First-principles data

crystal	symmetry	system	theory	remark	specific surface energy [J/m^2]
W2MoSi6	C2/m	(001) surface, 17.9 Å film	WC	doubtful: it includes the strain energy of another functional's geometry	3.07